Computed values

Compound  Symmetry  System  Method  Remark  Conduction band minimum below the vacuum level [eV]  observed
HfZrSe4  C2/m  sheet, 3 layers  PBE0@PBE  doubtful: the step to a band edge, which was taken from another method's bands, may not hold here  4.5  -
rutile MgF2  P42/mnm  (110) surface, 9.8 Å film  HSE06@PBE  -  2.5  -
silicon dicarbide (11-20)  P-3m1  4.4 Å thick layer  WC  -  4.5  -
Hg5S3Te2 (11-20)  R3m  6.6 Å thick layer  r²SCAN  -  4.4  -
InAlN2  -  thin (010)-oriented layer, approximately 12 Å thick, indexed in the ordered unit cell, with Sc on the outermost In sites  GGA-PBE  -  2.3  -
SnGe2O6 (001)  C2/c  10.6 Å thick layer  DFT-LDA  -  6.3  -
AlN  F-43m  (110) surface, 7.7 Å film  MS2  -  2.9  AlN (P63mc): electron affinity 1.9 eV
ZrSiC2 (11-20)  P3m1  6.6 Å thick layer  DFT-LDA  -  3.9  -
1T-SnSSe  -  2D form, layer count 2  PBE+D3(BJ)  doubtful  5.0  -
W2MoS5Se  -  point defect Bi(S) (site 4 of 5) in a sheet, substitution level 1/15  GGA-PBE  doubtful  5.5  -
TaPO5 (100)  P4/nmm  9.7 Å thick layer  vdW-DF-cx  -  5.0  -
melilite-type La2Si3N4O3 (100)  -  7.8 Å thick layer  GGA-PBEsol  -  2.2  -